Relaxed structures from a DFT study of Ce on Al's site in Al7BN8 (Cm)

They can include metastable forms and reference structures, such as a clean host or a free molecule. Learned potentials proposed many of the starting structures, and made any amorphous part.

A periodic cell (Al41B6CeN48, charge -3), relaxed in HSE06 with forces of up to 0.17 eV/Å left:
96
Lattice="9.7657 0 0.0055 4.8829 -9.1373 0.0027 -0.0177 0 -10.5579" pbc="T T T"
Al 4.893 -6.105 -10.542
Al 9.731 -6.066 -10.54
N 8.059 -3.051 -10.542
Al 2.564 -1.669 -9.766
N 5.516 -4.595 -9.657
N 5.608 -1.604 -9.658
N 10.431 -1.477 -9.667
N 5.095 -7.666 -9.6
N 10.346 -7.638 -9.632
Al 12.288 -7.606 -9.629
Al 2.497 -4.614 -9.635
Al 7.458 -4.621 -9.618
N 10.409 -4.565 -9.644
Al 7.441 -1.574 -9.638
Ce 7.423 -7.702 -9.502
N 3.17 -1.832 -8.075
Al 5.006 -4.564 -7.867
Al 9.742 -4.624 -7.899
Al 4.959 -1.557 -7.92
Al 9.931 -1.516 -7.858
Al 4.841 -7.572 -7.795
Al 9.817 -7.542 -7.795
N 3.075 -4.807 -7.791
N 8.005 -1.51 -7.831
N 12.733 -7.477 -7.731
N 7.876 -4.173 -7.733
N 8.003 -7.879 -7.276
Al 7.515 -5.983 -7.103
Al 12.23 -9.129 -6.967
N 5.612 -6.092 -7.021
N 10.651 -6.065 -6.969
B 12.243 -6.102 -6.99
Al 2.514 -3.155 -7.047
N 10.434 -3.075 -7.022
N 5.727 -3.009 -7.012
B 7.359 -2.948 -6.99
N 5.516 -0.027 -7.009
N 5.727 -9.079 -6.92
B 7.229 -8.821 -6.57
N 7.863 -2.924 -5.487
N 12.813 -6.106 -5.395
Al 9.73 -9.128 -5.292
Al 4.942 -6.077 -5.298
Al 9.896 -6.06 -5.257
N 8.021 -6.003 -5.253
N 3.145 -3.052 -5.302
Al 9.755 -3.066 -5.307
Al 5.015 -3.016 -5.286
N 12.872 -9.114 -5.233
Al 0.08 -0.002 -5.203
N 2.922 -0.029 -5.208
Al 7.411 -4.454 -4.455
N 10.356 -7.625 -4.369
Al 12.243 -7.618 -4.37
Al 2.561 -4.557 -4.405
N 5.526 -4.567 -4.386
N 10.48 -4.539 -4.406
N 10.342 -1.57 -4.356
N 5.486 -1.482 -4.361
N 5.498 -7.578 -4.347
Al 7.378 -7.491 -4.327
Al 2.453 -1.632 -4.343
Al 7.373 -1.48 -4.342
N 8.141 -4.092 -2.87
Al 4.905 -7.668 -2.587
Al 9.824 -7.586 -2.574
Al 5.028 -4.581 -2.594
N 3.096 -4.48 -2.57
Al 9.868 -4.509 -2.641
N 3.044 -1.74 -2.566
Al 9.801 -1.579 -2.582
Al 4.947 -1.542 -2.581
N 12.779 -7.717 -2.537
N 7.913 -7.569 -2.54
N 7.9 -1.274 -2.503
N 10.614 -9.122 -1.795
B 12.216 -9.124 -1.768
N 10.408 -6.056 -1.75
B 2.515 -3.094 -1.751
N 5.644 -6.176 -1.731
Al 12.241 -6.074 -1.731
N 5.578 -3.051 -1.73
N 10.672 -3.051 -1.736
Al 7.422 -2.955 -1.716
N 0.639 -0.05 -1.746
Al 2.496 -0.08 -1.737
B 7.164 -6.622 -1.472
N 7.918 -5.928 -0.422
N 3.046 -3.176 -0.228
N 3.349 -0.31 -0.161
N 7.819 -0.017 -0.166
N 12.818 -6.092 0
Al 4.941 -3.076 -0.004
Al 9.94 -3.051 0.004
Al 5.158 -0.078 -0.023
Al 9.698 -0.031 -0.033

A periodic cell (Al41B6CeN48, charge -2, net moment 3 μB), relaxed in HSE06 with forces of up to 0.16 eV/Å left:
96
Lattice="9.7657 0 0.0055 4.8829 -9.1373 0.0027 -0.0177 0 -10.5579" pbc="T T T"
N 8.055 -3.026 -10.551
Al 4.884 -6.106 -10.538
Al 2.56 -1.668 -9.76
N 5.501 -4.587 -9.66
Al 7.415 -4.559 -9.674
N 5.606 -1.603 -9.662
N 10.43 -1.477 -9.667
N 5.094 -7.665 -9.598
N 10.328 -7.629 -9.629
Al 12.283 -7.604 -9.638
Al 2.485 -4.614 -9.645
N 10.387 -4.572 -9.639
Al 7.437 -1.558 -9.646
Ce 7.418 -7.722 -9.515
N 3.174 -1.807 -8.065
Al 4.981 -4.575 -7.874
Al 9.807 -4.571 -7.879
Al 4.97 -1.582 -7.924
Al 9.943 -1.504 -7.861
Al 4.823 -7.568 -7.8
Al 9.876 -7.6 -7.779
N 3.052 -4.807 -7.798
N 7.915 -4.299 -7.778
N 8.007 -1.563 -7.834
N 12.709 -7.494 -7.737
N 8.033 -7.793 -7.284
N 5.577 -6.092 -7.004
N 10.613 -6.065 -6.983
B 12.224 -6.105 -6.992
Al 7.445 -5.994 -6.99
Al 2.529 -3.14 -7.043
N 10.451 -3.052 -7.013
N 5.75 -3.045 -7.029
B 7.375 -3.004 -7.013
N 5.528 -0.063 -7.002
Al 7.361 -0.027 -6.971
N 5.752 -9.054 -6.936
B 7.251 -8.778 -6.589
N 7.871 -2.963 -5.506
N 12.788 -6.109 -5.403
Al 4.913 -6.078 -5.279
Al 9.761 -3.063 -5.299
N 3.156 -3.048 -5.305
Al 5.027 -3.027 -5.292
Al 4.854 -0.003 -5.287
Al 4.978 -9.134 -5.208
N 12.885 -9.124 -5.242
Al 9.889 -6.064 -5.248
N 8.011 -6.005 -5.207
N 2.929 -0.009 -5.232
N 10.355 -7.633 -4.375
Al 12.242 -7.63 -4.375
Al 2.558 -4.551 -4.405
N 5.519 -4.572 -4.377
Al 7.403 -4.455 -4.425
N 10.476 -4.539 -4.41
Al 2.462 -1.62 -4.356
N 10.35 -1.565 -4.363
N 5.499 -1.493 -4.368
Al 7.386 -1.494 -4.355
N 5.496 -7.577 -4.34
Al 7.374 -7.496 -4.29
N 8.134 -4.098 -2.849
Al 4.907 -7.663 -2.579
Al 9.825 -7.589 -2.58
Al 5.028 -4.58 -2.584
N 3.095 -4.473 -2.571
Al 9.867 -4.5 -2.645
N 3.046 -1.729 -2.576
Al 9.808 -1.568 -2.586
Al 4.949 -1.542 -2.589
N 12.782 -7.714 -2.542
N 7.911 -7.555 -2.503
N 7.905 -1.269 -2.514
N 10.612 -9.12 -1.798
B 12.215 -9.117 -1.776
N 10.412 -6.055 -1.768
B 2.511 -3.095 -1.757
N 5.662 -6.173 -1.714
Al 12.246 -6.071 -1.743
N 5.575 -3.046 -1.727
N 10.671 -3.045 -1.74
Al 7.419 -2.932 -1.725
Al 2.497 -0.087 -1.735
N 0.643 -0.044 -1.742
B 7.171 -6.606 -1.433
N 7.934 -5.917 -0.36
N 3.031 -3.173 -0.226
N 3.339 -0.31 -0.154
N 7.813 -0.009 -0.171
Al 9.778 -6.062 -0.019
N 12.808 -6.091 -0.005
Al 4.923 -3.068 -0.011
Al 9.937 -3.046 -0.004
Al 5.15 -0.08 -0.028
Al 9.695 -0.028 -0.034

A periodic cell (Al41B6CeN48, charge +2, net moment 1 μB), relaxed in DD-RSH-CAM with forces of up to 0.13 eV/Å left:
96
Lattice="9.7657 0 0.0055 4.8829 -9.1373 0.0027 -0.0177 0 -10.5579" pbc="T T T"
N 12.832 -6.058 -10.543
N 8.01 -2.987 -10.515
Al 9.892 -3 -10.537
Al 7.372 -4.516 -9.752
N 10.439 -4.527 -9.674
Al 2.456 -1.518 -9.656
N 5.32 -7.596 -9.62
N 10.25 -7.54 -9.608
Al 12.229 -7.541 -9.64
Al 2.513 -4.556 -9.648
N 5.491 -4.521 -9.637
N 5.47 -1.529 -9.604
Al 7.332 -1.534 -9.614
N 10.337 -1.447 -9.619
Ce 7.502 -7.455 -9.499
N 8.112 -5.222 -8.235
Al 9.849 -4.657 -7.934
Al 4.852 -7.588 -7.811
Al 9.989 -7.582 -7.757
N 12.734 -7.462 -7.773
N 3.062 -4.676 -7.789
Al 4.979 -4.553 -7.85
Al 4.896 -1.467 -7.849
Al 9.817 -1.541 -7.838
N 2.982 -1.409 -7.778
N 7.866 -1.618 -7.722
N 7.995 -7.909 -7.358
N 5.535 -6.086 -6.985
N 10.649 -6.056 -6.96
Al 2.44 -3.074 -6.983
N 10.346 -3.097 -7.032
N 5.723 -2.963 -6.971
N 0.788 -0.003 -6.997
N 5.542 -0.005 -6.952
Al 12.249 -9.073 -6.92
Al 7.356 -6.111 -6.876
B 12.226 -6.048 -6.941
B 2.417 -0.11 -6.891
B 7.173 -2.591 -6.755
N 12.747 -6.059 -5.378
N 7.812 -2.939 -5.422
Al 4.863 -6.062 -5.255
N 3.092 -3.021 -5.267
Al 9.739 -3.013 -5.299
N 2.955 -0.019 -5.345
Al 4.99 -9.11 -5.228
Al 9.747 -9.119 -5.235
N 12.884 -9.09 -5.216
N 8.017 -6.03 -5.211
Al 9.898 -6.043 -5.228
Al 4.952 -3.008 -5.218
N 5.489 -7.56 -4.355
Al 7.361 -7.552 -4.35
N 10.363 -7.607 -4.357
N 5.471 -4.552 -4.365
Al 2.476 -4.504 -4.36
Al 7.335 -4.527 -4.379
N 10.361 -4.488 -4.364
N 10.344 -1.528 -4.354
Al 12.245 -7.601 -4.338
Al 2.451 -1.572 -4.335
N 5.479 -1.473 -4.33
Al 7.352 -1.405 -4.292
Al 4.949 -7.592 -2.576
Al 9.825 -7.565 -2.584
N 7.904 -4.608 -2.588
Al 4.947 -4.51 -2.58
Al 9.825 -4.525 -2.596
Al 4.933 -1.507 -2.56
Al 9.831 -1.475 -2.566
N 12.797 -7.714 -2.501
N 7.907 -7.46 -2.541
N 3.032 -4.398 -2.524
N 3.017 -1.643 -2.523
N 7.916 -1.341 -2.485
N 5.691 -6.047 -1.751
B 7.344 -6.02 -1.822
N 10.433 -6.048 -1.764
N 5.532 -9.099 -1.695
Al 7.368 -9.129 -1.737
N 10.585 -9.097 -1.746
B 12.202 -9.1 -1.722
Al 12.26 -6.05 -1.724
B 2.448 -3.021 -1.729
N 5.542 -3.007 -1.702
Al 7.378 -2.995 -1.696
N 10.584 -3.005 -1.733
N 7.919 -5.929 -0.379
N 12.678 -9.109 -0.091
Al 9.84 -5.974 -0.052
N 2.991 -3.026 -0.129
Al 14.574 -9.119 0
Al 4.935 -6.032 -0.011
Al 4.877 -3.012 0.002
N 3.19 -0.069 -0.029
Al 5.073 -0.006 0

A periodic cell (Al41B6CeN48, charge +1), relaxed in DD-RSH-CAM with forces of up to 0.11 eV/Å left:
96
Lattice="9.7657 0 0.0055 4.8829 -9.1373 0.0027 -0.0177 0 -10.5579" pbc="T T T"
Al 4.864 -3.015 -10.551
N 12.817 -6.056 -10.541
N 8.012 -2.976 -10.515
Al 9.893 -3.002 -10.531
Al 7.385 -4.517 -9.745
N 10.441 -4.524 -9.667
Al 2.472 -1.53 -9.653
N 5.254 -7.599 -9.62
Ce 7.449 -7.512 -9.555
N 10.254 -7.542 -9.612
Al 12.217 -7.537 -9.624
Al 2.511 -4.558 -9.641
N 5.493 -4.524 -9.638
N 5.48 -1.535 -9.6
Al 7.336 -1.534 -9.606
N 10.346 -1.443 -9.618
N 8.098 -5.149 -8.201
Al 9.844 -4.651 -7.926
Al 4.853 -7.581 -7.802
Al 9.882 -7.59 -7.752
N 12.737 -7.454 -7.762
N 3.068 -4.675 -7.787
Al 4.997 -4.556 -7.845
Al 4.897 -1.463 -7.848
Al 9.835 -1.523 -7.829
N 2.997 -1.414 -7.784
N 7.874 -1.607 -7.718
N 7.987 -7.873 -7.484
N 5.676 -9.12 -6.988
N 5.546 -6.086 -6.98
N 10.641 -6.067 -6.967
Al 2.452 -3.066 -6.986
N 10.358 -3.087 -7.028
N 5.728 -2.958 -6.969
N 5.538 -0.001 -6.951
Al 12.238 -9.06 -6.918
Al 7.39 -6.175 -6.907
B 12.216 -6.064 -6.946
B 2.465 -0.024 -6.886
B 7.182 -2.592 -6.759
N 12.749 -6.063 -5.374
N 7.816 -2.936 -5.421
Al 4.871 -6.064 -5.259
N 3.095 -3.028 -5.266
Al 9.741 -3.015 -5.299
N 2.948 -0.034 -5.314
Al 4.999 -9.107 -5.229
Al 9.729 -9.116 -5.239
N 12.887 -9.088 -5.214
Al 9.887 -6.05 -5.235
N 8.008 -6.034 -5.21
Al 4.955 -3.006 -5.219
N 10.364 -7.608 -4.354
N 5.469 -4.551 -4.363
Al 2.477 -4.51 -4.363
Al 7.335 -4.534 -4.392
N 10.362 -4.494 -4.367
N 5.491 -7.559 -4.344
Al 7.369 -7.559 -4.348
Al 12.245 -7.601 -4.336
Al 2.451 -1.57 -4.343
N 5.481 -1.471 -4.329
N 10.338 -1.532 -4.35
Al 7.354 -1.405 -4.295
Al 4.954 -7.589 -2.569
Al 9.825 -7.566 -2.582
N 7.904 -4.597 -2.599
Al 4.949 -4.513 -2.578
Al 9.822 -4.528 -2.597
Al 4.932 -1.51 -2.562
Al 9.833 -1.478 -2.564
N 12.8 -7.715 -2.497
N 7.91 -7.467 -2.529
N 3.034 -4.406 -2.525
N 3.016 -1.663 -2.531
N 7.917 -1.34 -2.485
B 7.359 -5.999 -1.797
N 10.432 -6.049 -1.763
N 5.536 -9.101 -1.688
N 10.588 -9.101 -1.749
B 12.2 -9.102 -1.719
Al 12.255 -6.052 -1.721
N 5.692 -6.046 -1.737
B 2.452 -3.027 -1.729
N 5.544 -3.008 -1.701
Al 7.381 -2.995 -1.694
N 10.584 -3.009 -1.731
Al 2.494 -0.012 -1.748
N 7.943 -5.883 -0.378
N 12.667 -9.111 -0.092
N 2.995 -3.04 -0.131
N 3.215 -0.125 -0.06
Al 14.555 -9.123 0.002
Al 4.916 -6.029 -0.002
Al 9.827 -5.974 -0.044
Al 5.083 -0.009 0.004

A periodic cell (Al41B6CeN48, net moment 1 μB), relaxed in DD-RSH-CAM:
96
Lattice="9.7657 0 0.0055 4.8829 -9.1373 0.0027 -0.0177 0 -10.5579" pbc="T T T"
Al 4.892 -6.066 -10.553
N 8.055 -3.007 -10.552
Al 2.558 -1.68 -9.781
Al 2.484 -4.615 -9.657
Al 7.381 -4.479 -9.678
N 5.604 -1.595 -9.667
N 10.429 -1.461 -9.668
Ce 7.393 -7.76 -9.577
N 5.101 -7.642 -9.617
N 10.284 -7.602 -9.62
Al 12.276 -7.593 -9.649
N 5.489 -4.562 -9.647
N 10.386 -4.571 -9.63
Al 7.429 -1.558 -9.639
N 3.191 -1.83 -8.096
Al 4.951 -4.576 -7.869
Al 9.854 -4.543 -7.86
Al 4.984 -1.603 -7.928
Al 9.955 -1.495 -7.861
Al 4.806 -7.555 -7.812
Al 9.923 -7.642 -7.761
N 12.695 -7.514 -7.751
N 3.032 -4.814 -7.803
N 7.942 -4.441 -7.807
N 8.005 -1.629 -7.804
N 8.03 -7.697 -7.369
Al 2.534 -3.137 -7.053
N 5.769 -9.021 -6.958
N 5.546 -6.085 -6.994
N 10.586 -6.069 -6.989
B 12.203 -6.103 -6.994
N 5.773 -3.074 -7.022
B 7.368 -3.054 -6.992
N 10.456 -3.034 -7.003
N 5.533 -0.087 -6.995
Al 7.367 -0.054 -6.969
Al 7.383 -5.992 -6.871
B 7.262 -8.715 -6.626
N 12.754 -6.101 -5.401
N 7.883 -3.029 -5.418
N 7.834 -9.108 -5.286
N 12.901 -9.132 -5.251
Al 4.878 -6.074 -5.267
N 3.148 -3.055 -5.317
Al 5.022 -3.037 -5.289
Al 9.775 -3.039 -5.299
Al 4.876 -0.006 -5.281
Al 4.996 -9.115 -5.213
Al 9.888 -6.073 -5.24
N 8.012 -6.03 -5.164
N 10.377 -7.636 -4.377
Al 12.26 -7.641 -4.372
N 5.497 -4.573 -4.368
Al 2.508 -4.538 -4.408
N 10.397 -4.525 -4.372
Al 2.478 -1.6 -4.405
N 5.503 -1.5 -4.376
Al 7.384 -1.486 -4.373
N 10.373 -1.543 -4.373
N 5.503 -7.564 -4.336
Al 7.379 -7.511 -4.266
Al 7.369 -4.537 -4.348
Al 4.974 -7.611 -2.561
Al 9.85 -7.61 -2.589
N 7.925 -4.64 -2.552
Al 9.842 -4.571 -2.603
N 3.049 -4.47 -2.582
Al 4.963 -4.546 -2.592
N 3.041 -1.72 -2.615
Al 4.954 -1.548 -2.604
Al 9.861 -1.518 -2.589
N 12.824 -7.747 -2.535
N 7.941 -7.493 -2.481
N 7.947 -1.385 -2.539
N 10.439 -6.089 -1.761
B 2.483 -3.119 -1.779
N 10.604 -3.057 -1.758
Al 2.536 -0.087 -1.792
N 5.75 -0.005 -1.802
B 7.343 -0.01 -1.767
N 5.71 -6.068 -1.717
Al 12.263 -6.096 -1.749
B 7.374 -5.98 -1.706
N 5.564 -3.041 -1.732
Al 7.402 -3.014 -1.705
N 0.688 0.001 -1.714
N 7.949 -5.886 -0.26
N 3.005 -3.172 -0.255
N 3.331 -0.313 -0.185
N 7.81 -0.015 -0.167
N 12.817 -6.089 -0.014
Al 9.819 -6.045 -0.038
Al 4.903 -3.052 -0.018
Al 9.934 -3.036 0.006
Al 5.151 -0.077 -0.031
Al 9.679 -0.024 -0.034

A periodic cell (Al41B6CeN48, charge -1, net moment 2 μB), relaxed in DD-RSH-CAM with forces of up to 0.18 eV/Å left:
96
Lattice="9.7657 0 0.0055 4.8829 -9.1373 0.0027 -0.0177 0 -10.5579" pbc="T T T"
Al 4.88 -6.087 -10.537
N 8.047 -3.049 -10.549
Al 2.558 -1.68 -9.775
Al 2.474 -4.624 -9.656
N 5.501 -4.584 -9.656
Al 7.406 -4.57 -9.662
N 5.601 -1.604 -9.668
N 10.427 -1.482 -9.674
N 5.09 -7.657 -9.617
N 10.306 -7.631 -9.619
Al 12.271 -7.607 -9.649
N 10.37 -4.589 -9.645
Al 7.431 -1.575 -9.647
Ce 7.374 -7.787 -9.413
N 3.185 -1.803 -8.085
Al 4.975 -4.571 -7.875
Al 9.818 -4.554 -7.875
Al 4.981 -1.587 -7.925
Al 9.947 -1.501 -7.868
Al 4.807 -7.558 -7.808
Al 9.914 -7.613 -7.757
N 3.047 -4.803 -7.808
N 7.922 -4.31 -7.764
N 8.013 -1.568 -7.833
N 12.702 -7.495 -7.749
N 8.067 -7.777 -7.261
Al 2.534 -3.131 -7.055
N 5.582 -6.091 -7.018
N 10.604 -6.058 -6.983
B 12.218 -6.096 -6.997
Al 7.446 -5.982 -6.955
N 5.756 -3.051 -7.025
B 7.379 -3.015 -6.999
N 10.458 -3.039 -7.016
N 5.538 -0.073 -6.991
Al 7.366 -0.033 -6.972
N 5.769 -9.035 -6.945
B 7.266 -8.758 -6.569
N 7.881 -2.967 -5.48
N 12.783 -6.104 -5.412
Al 4.91 -6.072 -5.289
N 3.157 -3.046 -5.315
Al 5.027 -3.025 -5.293
Al 9.773 -3.049 -5.307
Al 4.864 -0.001 -5.281
Al 4.985 -9.125 -5.213
N 7.818 -9.131 -5.215
N 12.893 -9.115 -5.247
Al 9.888 -6.058 -5.244
N 8.011 -6.004 -5.189
N 10.353 -7.626 -4.367
Al 12.245 -7.625 -4.378
N 5.514 -4.57 -4.381
Al 2.548 -4.544 -4.416
Al 7.401 -4.461 -4.408
N 10.462 -4.527 -4.405
Al 2.465 -1.62 -4.374
N 10.357 -1.552 -4.363
N 5.506 -1.492 -4.37
Al 7.389 -1.479 -4.365
N 5.494 -7.568 -4.343
Al 7.364 -7.486 -4.284
N 8.08 -4.236 -2.775
Al 4.92 -7.658 -2.585
Al 9.839 -7.588 -2.575
Al 5.017 -4.564 -2.597
N 3.088 -4.48 -2.578
Al 9.859 -4.507 -2.644
N 3.055 -1.734 -2.596
Al 4.964 -1.551 -2.598
Al 9.831 -1.541 -2.583
N 12.793 -7.716 -2.541
N 7.887 -7.518 -2.466
N 7.921 -1.292 -2.518
N 10.61 -9.126 -1.796
B 12.219 -9.132 -1.77
N 10.403 -6.058 -1.757
B 2.504 -3.109 -1.762
Al 2.516 -0.132 -1.76
N 5.7 -6.159 -1.72
Al 12.236 -6.075 -1.745
N 5.575 -3.048 -1.728
Al 7.42 -2.956 -1.725
N 10.656 -3.042 -1.747
N 0.673 -0.018 -1.721
B 7.228 -6.404 -1.574
N 7.881 -5.979 -0.356
N 3.025 -3.178 -0.236
N 3.322 -0.296 -0.164
N 7.812 -0.02 -0.171
Al 9.758 -6.083 -0.018
N 12.81 -6.096 -0.015
Al 4.922 -3.069 -0.014
Al 9.928 -3.054 -0.004
Al 5.139 -0.083 -0.027
Al 9.68 -0.039 -0.032

A periodic cell (Al41B6CeN48, charge -2, net moment 1 μB), relaxed in DD-RSH-CAM with forces of up to 0.27 eV/Å left:
96
Lattice="9.7657 0 0.0055 4.8829 -9.1373 0.0027 -0.0177 0 -10.5579" pbc="T T T"
Al 4.893 -6.096 -10.538
Al 9.713 -6.091 -10.541
N 8.05 -3.077 -10.533
Al 2.568 -1.685 -9.784
N 5.511 -4.598 -9.651
N 5.6 -1.606 -9.666
N 10.432 -1.481 -9.674
N 5.078 -7.671 -9.615
N 10.333 -7.643 -9.623
Al 12.283 -7.611 -9.642
Al 2.483 -4.626 -9.649
Al 7.449 -4.645 -9.596
N 10.389 -4.582 -9.65
Al 7.431 -1.592 -9.639
Ce 7.381 -7.79 -9.407
N 3.178 -1.821 -8.093
Al 4.993 -4.56 -7.868
Al 9.766 -4.584 -7.89
Al 4.969 -1.568 -7.923
Al 9.938 -1.505 -7.864
Al 4.811 -7.555 -7.801
Al 9.864 -7.578 -7.776
N 3.06 -4.803 -7.804
N 8.012 -1.516 -7.833
N 12.712 -7.478 -7.74
N 7.895 -4.182 -7.711
N 8.052 -7.845 -7.244
Al 7.503 -5.958 -7.064
Al 2.526 -3.142 -7.059
N 5.604 -6.09 -7.029
N 10.624 -6.058 -6.975
B 12.224 -6.093 -6.996
N 10.45 -3.051 -7.02
N 5.736 -3.017 -7.011
B 7.372 -2.957 -6.975
N 5.531 -0.048 -6.997
Al 7.357 -0.001 -6.97
N 5.754 -9.047 -6.939
B 7.253 -8.791 -6.558
N 7.875 -2.924 -5.46
N 12.798 -6.099 -5.403
Al 9.739 -9.126 -5.284
Al 4.928 -6.069 -5.302
Al 9.887 -6.054 -5.252
N 3.148 -3.049 -5.313
Al 5.018 -3.013 -5.288
Al 9.766 -3.048 -5.309
Al 4.974 -9.126 -5.213
N 12.882 -9.105 -5.237
N 8.014 -5.997 -5.232
N 2.929 -0.01 -5.197
N 5.497 -7.568 -4.351
N 10.35 -7.618 -4.359
Al 12.244 -7.613 -4.373
N 5.519 -4.564 -4.387
Al 2.551 -4.549 -4.414
Al 7.407 -4.451 -4.439
N 10.466 -4.527 -4.403
Al 2.46 -1.628 -4.365
N 10.352 -1.552 -4.359
N 5.496 -1.481 -4.362
Al 7.37 -7.482 -4.318
Al 7.38 -1.466 -4.349
N 8.093 -4.207 -2.811
Al 4.914 -7.664 -2.596
Al 9.833 -7.586 -2.564
Al 5.021 -4.573 -2.602
N 3.091 -4.486 -2.576
Al 9.859 -4.511 -2.641
N 3.055 -1.747 -2.593
Al 4.961 -1.552 -2.589
Al 9.825 -1.553 -2.58
N 12.791 -7.718 -2.537
N 7.879 -7.535 -2.496
N 7.917 -1.294 -2.506
N 10.609 -9.13 -1.793
B 2.511 -3.113 -1.757
Al 2.519 -0.136 -1.768
B 7.334 -0.003 -1.764
N 5.692 -6.174 -1.735
N 10.402 -6.058 -1.742
Al 12.235 -6.078 -1.735
N 5.58 -3.056 -1.731
Al 7.427 -2.975 -1.713
N 10.66 -3.047 -1.742
N 0.672 -0.023 -1.728
B 7.224 -6.426 -1.602
N 7.874 -5.987 -0.418
N 3.04 -3.186 -0.238
N 3.325 -0.298 -0.176
N 7.813 -0.03 -0.172
N 12.822 -6.099 -0.011
Al 4.941 -3.083 -0.007
Al 9.929 -3.06 0.003
Al 5.138 -0.082 -0.022
Al 9.678 -0.046 -0.035

A periodic cell (Al41B6CeN48, charge -3, net moment 2 μB), relaxed in DD-RSH-CAM with forces of up to 0.12 eV/Å left:
96
Lattice="9.7657 0 0.0055 4.8829 -9.1373 0.0027 -0.0177 0 -10.5579" pbc="T T T"
Al 4.889 -6.111 -10.538
N 8.06 -3.044 -10.543
Al 2.571 -1.674 -9.772
N 5.521 -4.603 -9.656
N 5.613 -1.607 -9.661
N 10.436 -1.476 -9.67
N 5.079 -7.667 -9.589
N 10.341 -7.633 -9.634
Al 12.287 -7.606 -9.631
Al 2.495 -4.614 -9.641
Al 7.463 -4.614 -9.629
N 10.41 -4.562 -9.644
Al 7.441 -1.571 -9.64
Ce 7.423 -7.716 -9.518
N 3.18 -1.844 -8.086
Al 5.003 -4.563 -7.87
Al 9.746 -4.615 -7.899
Al 4.964 -1.564 -7.924
Al 9.931 -1.514 -7.862
Al 4.829 -7.568 -7.789
Al 9.813 -7.552 -7.791
N 3.07 -4.808 -7.795
N 8.004 -1.508 -7.833
N 12.724 -7.479 -7.729
N 7.877 -4.182 -7.731
N 7.992 -7.866 -7.269
Al 7.507 -5.982 -7.078
Al 2.516 -3.155 -7.051
Al 12.228 -9.13 -6.966
N 5.604 -6.087 -7.02
N 10.642 -6.067 -6.97
B 12.231 -6.102 -6.993
N 10.438 -3.068 -7.022
N 5.728 -3.011 -7.011
B 7.361 -2.957 -6.988
N 5.515 -0.032 -7.009
N 5.726 -9.074 -6.917
B 7.225 -8.808 -6.563
N 7.866 -2.925 -5.483
N 12.812 -6.104 -5.391
Al 9.729 -9.129 -5.292
Al 4.939 -6.074 -5.294
Al 9.896 -6.059 -5.254
N 3.144 -3.051 -5.304
Al 9.758 -3.063 -5.307
Al 5.013 -3.016 -5.285
N 12.871 -9.114 -5.233
N 8.021 -6 -5.24
Al 0.079 0.001 -5.201
N 2.922 -0.026 -5.206
N 10.357 -7.626 -4.371
Al 12.243 -7.618 -4.371
Al 2.557 -4.554 -4.407
N 5.526 -4.564 -4.384
N 10.477 -4.538 -4.406
Al 7.412 -4.449 -4.449
N 10.344 -1.568 -4.359
N 5.488 -1.483 -4.363
N 5.498 -7.576 -4.346
Al 7.378 -7.493 -4.318
Al 2.454 -1.628 -4.347
Al 7.373 -1.479 -4.344
N 8.143 -4.091 -2.869
Al 4.91 -7.67 -2.585
Al 9.827 -7.588 -2.577
Al 5.027 -4.581 -2.593
N 3.095 -4.481 -2.573
Al 9.868 -4.506 -2.641
N 3.045 -1.736 -2.573
Al 9.804 -1.576 -2.585
Al 4.948 -1.544 -2.583
N 12.786 -7.715 -2.54
N 7.913 -7.571 -2.532
N 7.902 -1.276 -2.505
N 10.615 -9.124 -1.794
B 12.216 -9.126 -1.767
N 10.412 -6.059 -1.758
B 2.515 -3.099 -1.753
N 5.645 -6.179 -1.727
Al 12.244 -6.075 -1.733
N 5.579 -3.051 -1.728
Al 7.424 -2.953 -1.718
N 10.67 -3.049 -1.736
N 0.639 -0.053 -1.745
Al 2.494 -0.084 -1.735
B 7.165 -6.622 -1.461
N 7.925 -5.93 -0.418
N 3.048 -3.179 -0.232
N 3.36 -0.324 -0.171
N 7.821 -0.016 -0.168
Al 9.755 -6.057 0.006
N 12.815 -6.092 -0.002
Al 4.944 -3.081 -0.003
Al 9.939 -3.05 0.003
Al 5.16 -0.08 -0.022
Al 9.699 -0.028 -0.032
